Computed values

Within r2SCAN+rVV10, monoclinic TaSb2(001) grown on cubic KBr(110) is found to have a shortest distance across the interface of 3.22 angstrom and an interfacial dipole shift of 0.690 eV.

P63/mmc Ti2AlN(0001) on P42/ncm AuI(001) was studied in r2SCAN+rVV10 with HSE06 band edges (remark: this method failed a lab check: a barrier's change between two metals on one substrate), where its barrier height ΦBn equals 0.890 eV and its barrier height ΦBp equals 1.21 eV.